DFT results

## β-Si₃N₄(0001) (surface groups per nm²: 6.0 Si-H, 6.0 NH), reaction Si-H* + SiMe3(NMe2) → Si-NMe2* + SiHMe3 (SiMe3(NMe2) = (dimethylamino)trimethylsilane), simulation cell cross-section 1.50 nm²
r²SCAN+rVV10 results
length of the new Si-N bond in the product: 1.72 Å